HSE predicts that substitutional P on the Mg site in magnesium aluminate spinel (remark: a charge may not be stable) has a photoluminescence linewidth at 300 K for recombination of a valence-band hole with the defect in charge state 0 of 0.97 eV.